Computed values

Task: estimate the ωB97M-V//r²SCAN+rVV10 result for SiMe3Cl adsorbed on hydroxylated α-Al2O3(0001), with 5.1 terminal OH and 5.1 bridging OH per nm² (molecular adsorbate, areal density 0.73 nm⁻²) (remark: not checked against measurements; at best metastable, as a reacted form is lower in r2SCAN+rVV10).
Answer: E_slab+ads − E_slab − E_ads,free -0.45 eV

Task: estimate the HSE06 on r²SCAN geometries result for an O atom (bonded to 2 Ga and 1 Zn; 3.40 Å from the defect) at interstitial H (charge +1; as a hydroxyl; nearest metals Zn at 2.4 Å, In at 2.5 Å, Zn at 2.6 Å, Ga at 2.8 Å and Zn at 3.5 Å) in a-In–Ga–Zn–O with cation ratio In:Ga:Zn = 1:3:2 (remark: such values missed their lab check; a learned potential made the glass).
Answer: ¹⁷O C_Q 5.48 MHz

Task: estimate the RPBE//rev-vdW-DF2 result for C2 adsorbed on Rh(100) (remark: the same calculation in rev-vdW-DF2 missed its lab check).
Answer: formation energy referenced to gas-phase CH₄ and H₂ 3.78 eV

Q: What does r²SCAN+rVV10 give for wurtzite GaN with Mg on 12.5% of the cation sites and Sn on 12.5% of the cation sites (stress-free, one quasi-random Ga36Mg6Sn6N48 cell, lowest unconstrained path found for polarization reversal in 48 formula units)?
A: The transition-state cell volume normalised by the number of cation sites is 24.38 Å³, the axial ratio c/a of the saddle-point configuration is 1.635 and the computed band gap (at the transition state) is 1.25 eV.

Q: What does PBEsol give for ZnO [P63mc] (wurtzite structure, in hydrostatic tension) (remark: not checked against measurements; the crystal gives way abruptly)?
A: The ideal hydrostatic tensile strength (first maximum of the true stress) is 21.8 GPa and the mean linear strain ε_eng at σ_peak is 10 %.

Task: estimate the HISS result for N_O near the a-Al₂O₃/a-InGaZn₄O₇ interface (2.2 Å into the amorphous InGaZn4O7 from interface 1, at a site bonded to 4 Zn, Fermi level at the VBM of amorphous InGaZn4O7, against N2 molecules and O2 molecules) (remark: one site in one model; not checked against measurements).
Answer: E^f (q = +1) 3.68 eV, E^f (q = 0) 4.81 eV and E^f (q = -1) 7.14 eV

Task: estimate the PBE0-D4//rev-vdW-DF2 result for gaseous GaC6H16NO in the saturated vapor over solid Ga2(C2H6NO)2(Et)4 (C2H6NO has SMILES NCC[O-]) (molecular crystal, P21/c symmetry, primitive-cell Z = 2, hypothetical structure with the Al analogue as template) (remark: the same calculation in rev-vdW-DF2 missed its lab check on differences between like compounds; melting and decomposition are ignored; this method overstates metal-organics' vapor pressures, on average over tenfold; the molecule's bonding changes as it leaves the crystal).
Answer: mole fraction at the temperature giving a vapor pressure of 1 Torr 0.063

Task: estimate the r²SCAN+rVV10 result for a Co atom (bonded to 4 C, and to 2 Ir of the surface) of intact adsorbed dicobalt hexacarbonyl tert-butylacetylene on uncovered (111) face of iridium (adsorbed at an areal density of 0.63/nm²) (remark: partly dissociated, with a bond stretched by over 18%; at best metastable, as a reacted form is lower).
Answer: smallest bonded Co–C distance 1.74 angstrom, largest bonded Co–C distance 1.99 angstrom, cobalt–iridium bond distance to the surface 2.56 angstrom and perpendicular height above the outermost heavy atom of the adsorbate-free substrate 2.2 angstrom

Task: estimate the LAK on r²SCAN geometries result for an O atom (bonded to 3 Ga and 1 Zn; 2.62 Å from the defect) at interstitial H (charge -1; as H on metal; nearest metals Ga at 1.5 Å, Zn at 2.2 Å, Ga at 2.7 Å, Ga at 3.0 Å and Ga at 3.3 Å) in amorphous oxide of Ga and Zn in the atomic ratio 5:1 (remark: such values missed their lab check; a learned potential made the glass; usually not the lowest form at this charge; includes a lasting rearrangement of the glass; the sign means little, as η is near 1).
Answer: ¹⁷O C_Q 4.33 MHz

Q: What does r²SCAN on r²SCAN+rVV10 geometries give for a free-standing (100) film of 6 cation layers cut from polar orthorhombic (Pca21) HfO2 (polar axis c, with 3 H2O taken up on each face per 25 Å² cell) (remark: the same calculation in r2SCAN+rVV10 missed its lab check; the bare film is only metastable)?
A: The [E(slab + n H₂O) − E(bare slab) − n E(H₂O)]/n is -1.178 eV.

Q: What does r²SCAN+rVV10 give for an O atom (in a molecule with no bond to the surface; bonded to C and Si; accepting an H bond from N; one of 3 alike) of intact adsorbed SiPh(OMe)3 on β-Si3N4(0001) with 6.0 NH2 and 6.0 NH per nm² (coverage 0.67 per nm²)?
A: The O–C bond length is 1.42 angstrom, the O–Si bond length is 1.63 angstrom, the H···A distance as acceptor A in N–H···A is 2.07 angstrom and the perpendicular height above the outermost heavy atom of the adsorbate-free substrate is 2.5 angstrom.

Task: estimate the PBE0-D3(BJ)//ωB97X-D3(BJ) result for the product complex of the gas-phase protolysis Pt(MeCp)(CH3)3 + HBr → Pt(CH3)3Br + MeCpH (singlet; MeCpH: 1-methylcyclopentadiene) (remark: not checked against measurements).
Answer: ΔH(298 K) relative to separated reactants -51.6 kJ mol⁻¹

Q: What does r²SCAN+rVV10//rev-vdW-DF2 give for the RuF₅ + Al(CH₃)₃ reaction RuF₅(g) + 4/3 Al(CH₃)₃(g) → RuAl(s) + 1/3 AlF₃(g) + 4 CH₃F(g) (remark: this method missed its lab check, putting depositions too far uphill)?
A: The reaction energy (electronic) is -4.81 eV, the ΔrG at 200 °C, pi = 1 bar for every gas is -5.45 eV, the ΔrG at 300 °C, pi = 1 bar for every gas is -5.62 eV and the ΔrG at 400 °C, pi = 1 bar for every gas is -5.76 eV.

Task: estimate the RPBE//rev-vdW-DF2 result for AlI₃* → AlI₂* + I*, Al/Ni-terminated NiAl(110), 2.4 acac nm⁻² precoverage (1.64 nm² cell, acac: acetylacetonate) (remark: the saddle has no imaginary mode on a rigid slab; DFT didn't follow the whole path).
Answer: saddle-point energy with respect to the gaseous reactant 0.70 eV

Q: What does RPBE on r²SCAN geometries give for nickel diffusing interstitially in tetragonal Ta (elemental tantalum) [#136] (remark: not checked against measurements; a lower path may be missing)?
A: The solution energy at the highest saddle point, relative to bulk Ni is 2.37 eV.

Q: What does HSE06 give for sulfur on a lattice site paired with an interstitial hydrogen atom in diamond cubic elemental silicon (charge 0, spin 1/2, about C3v symmetry, nucleus: Si with 4 Si at 2.35 to 2.36 Å, 3.86 Å from the atom with the most spin, mean of 3 alike) (remark: the cell is far too small for this state; the isotropic part lacks core polarization)?
A: The ²⁹Si principal hyperfine coupling constant (smallest in magnitude) is -21.6 MHz, the ²⁹Si principal hyperfine coupling constant (intermediate in magnitude) is -21.9 MHz and the ²⁹Si A-tensor eigenvalue of greatest magnitude is -23.6 MHz.

Q: What does rev-vdW-DF2 give for bilayer WSSe with the S–S interface (Se–W–S/S–W–Se) and AbA BcB stacking (at 2 GPa vertical pressure, sites listed from the bottom up, capitals for anions) (remark: not checked against measurements)?
A: The computed band gap is 0.94 eV.

Q: What does optB88-vdW//rev-vdW-DF2 give for HCOOH* → COOH* + H* on Mo(321) precovered with 10.8 F/nm² (lateral cell area: 1.11 nm²) (remark: the same calculation in rev-vdW-DF2 missed its lab check on clean surfaces' barriers; the layer rearranges into a higher form than its reference, and a lower one may exist)?
A: The reverse activation energy relative to the separately adsorbed products is 0.67 eV.

Q: What does r²SCAN-D4/SMD//B3LYP-D4 give for the oxidation of the silicon model compound SiH(SiH₃)F–H at the Si–H bond with HO₂⁻ in water (stepwise oxidative pathway, 1 M etchant, 3 added explicit waters) (remark: this method missed its lab check)?
A: The Gibbs free energy of the intermediate (adduct) relative to the separated reactants at 25 °C is -31.5 kJ mol⁻¹, the relative Gibbs energy of TS2 at 25 °C (forming H-O, breaking Si-H and O-O, transferring H, separated reactants = 0) is -13.5 kJ mol⁻¹ and the G(product complex) − G(separated reactants) at 25 °C is -454.8 kJ mol⁻¹.

Task: estimate the PBEsol on rescaled r²SCAN geometries result for an isolated 0.68 nm thick (100) slab of cubic HfN (hafnium(III) nitride) [#225] (3 atomic layers thick, [011] transport direction, T = 300 K) (remark: not checked against measurements).
Answer: ballistic Landauer conductance per unit width at μ − EF = -0.2 eV 6.89 G₀/nm, ballistic Landauer conductance per unit width at μ − EF = -0.1 eV 7.67 G₀/nm, ballistic Landauer conductance per unit width at μ − EF = +0.1 eV 9.16 G₀/nm and ballistic Landauer conductance per unit width at μ − EF = +0.2 eV 9.32 G₀/nm

Task: estimate the r2SCAN result for an O atom (bonded to 1 In and 3 Ga; to 1 In and 2 Ga without the defect; 3.81 Å from the defect) at an O vacancy holding one H (charge +1; as H on metal; the missing O was bonded to 1 In and 2 Ga; nearest metals Ga at 1.9 Å, In at 2.2 Å, Ga at 2.3 Å, Ga at 3.1 Å and Ga at 3.7 Å) in amorphous In-Ga oxide (In:Ga = 1:2) (remark: such values missed their lab check; a learned potential made the glass).
Answer: ¹⁷O C_Q 2.70 MHz and η (EFG) 0.49

Q: What does r2SCAN give for an O atom (bonded to 2 In and 2 Zn; 3.07 Å from the defect) at an O vacancy holding two H (charge +2; as one H on metal and a hydroxyl; the missing O was bonded to 1 Ga and 3 Zn; nearest metals Zn at 1.9 Å, Zn at 2.0 Å, Zn at 2.3 Å, Ga at 3.1 Å and Zn at 3.4 Å) in a-In–Ga–Zn–O with cation ratio In:Ga:Zn = 2:1:3 (remark: not checked against measurements; a learned potential made the glass; without the cell's charged background, about 0.2 eV higher per unit of positive charge; with the core hole its sign may differ)?
A: The initial-state O 1s core-level binding energy shift relative to the O average in the defect-free film is -0.29 eV and the defect-induced initial-state shift in the O 1s binding energy of the same atom is -0.04 eV.

Task: estimate the HSE06-D3(BJ) on r²SCAN+rVV10 geometries result for a bilayer of GaSe-type GaInS2 (S-In-Ga-S from the bottom) on SnSe2 midway between AbC AbbA and AbC BccB stacking (registry given bottom first, anions in caps, strained to a shared lattice constant a) (remark: not checked against measurements).
Answer: potential step (top vacuum minus bottom vacuum) 350.2 mV

Task: estimate the RPBE result for Zn_3 cluster on bare TaN(100) with a distorted cubic structure of the substrate (unreacted on the surface) (remark: the same calculation in r2SCAN+rVV10 missed its lab check; a soft, vacancy-free slab, unlike the real crystal).
Answer: relative energy of the upright or heaped isomer with respect to the flat-lying isomer 0.28 eV

Task: estimate the r2SCAN result for Mg on Ga's site next to a vacancy of P in zinc-blende GaP [F-43m] (charge +2, atom: Ga with 3 P at 2.29 to 2.30 Å, 2.9 Å from the defect).
Answer: ground-state partial charge on gallium from Bader analysis 0.73 e and change in Ga Bader charge relative to the perfect crystal -0.07 e

Task: estimate the r²SCAN+rVV10 result for polar orthorhombic Hf₀.₅Zr₀.₅O₂ (space group Pca2_1) with 6.25% of the cations replaced by Y and 3.12% of the anions replaced by H (fully relaxed, one Hf₁₅Zr₁₅Y₂O₆₂H₂ SQS, uniform shift-across (SA) switching path through Pbcm, O passing through the cation planes).
Answer: transition-state cell volume normalised by the number of cation sites 32.99 Å³ and computed band gap (at the transition state) 4.72 eV

Task: estimate the PW6B95-D3(BJ)//ωB97X-D3(BJ) result for the gas-phase ligand exchange GeCl4 + In(CH3)3 → GeCl3CH3 + In(CH3)2Cl (remark: not checked against measurements).
Answer: ΔH‡ (298 K, singlet path, vs. separated reactants) 59.6 kJ mol⁻¹

Task: estimate the RPBE result for an ordered substitutional alloy with Be occupying 1/16 of the W sites in W (wolfram) [#229] (neutral W₁₅Be supercell, space group Pm-3m).
Answer: mean a-axis lattice parameter in terms of the host cell 3.175 angstrom

Q: What does r2SCAN give for an O atom (bonded to 4 In; 2.50 Å from the defect) at an O vacancy holding one H (charge -1; as H on metal; the missing O was bonded to 4 In; nearest metals In at 2.0 Å, In at 2.2 Å, In at 2.3 Å, In at 2.4 Å and Zn at 3.3 Å) in amorphous In-Zn oxide (In:Zn = 5:1) (remark: not checked against measurements; a learned potential made the glass; it may ionize in a larger cell; metals trap two of the electrons, and in HSE06 such forms are almost never as stable as charge +1; without the cell's charged background, about 0.2 eV higher per unit of positive charge; with the core hole its sign may differ)?
A: The initial-state O 1s core-level binding energy shift relative to the O average in the defect-free film is 0.12 eV and the defect-induced initial-state shift in the O 1s binding energy of the same atom is -0.17 eV.

Q: What does r2SCAN give for an O atom (bonded to 2 Ga and 1 Zn; 2.96 Å from the defect) at interstitial H (charge -1; as H on metal; nearest metals Zn at 1.6 Å, Zn at 1.8 Å, Zn at 2.6 Å, Ga at 2.9 Å and Ga at 3.4 Å) in a-In–Ga–Zn–O with cation ratio In:Ga:Zn = 1:3:6 (remark: not checked against measurements; a learned potential made the glass; usually not the lowest form at this charge; includes a lasting rearrangement of the glass; without the cell's charged background, about 0.2 eV higher per unit of positive charge; with the core hole its sign may differ)?
A: The initial-state O 1s core-level binding energy shift relative to the O average in the defect-free film is 0.45 eV and the defect-induced initial-state shift in the O 1s binding energy of the same atom is -0.10 eV.

Q: What does optB88-vdW//rev-vdW-DF2 give for the reaction Cu(hfac)(vtms)* → Cu(CF3C(O)CC(CF3)O)(vtms)* + H* on Cu(111) (hfac: hexafluoroacetylacetonate, vtms: vinyltrimethylsilane, SiC5H12) (remark: this method puts whole depositions too far uphill)?
A: The ΔE_rxn (species adsorbed separately) is 0.61 eV.

Task: estimate the transition-state theory on r²SCAN+rVV10 result for one H2O molecule in a-As₂Se₃ (at the bottleneck of one simulation cell, centered 2.18 Å from the nearest atom of the unperturbed glass, shortest guest–host contact H···Se 2.22 Å) (remark: not checked against measurements; a learned potential made the glass; may hold only below about 10^3 Pa; a lower path may be missing; uncertain by an order of magnitude or more; a real film may be far more permeable).
Answer: log10 of that cell's dilute-gas permeability in mol/(m s Pa) at 25 °C -20.7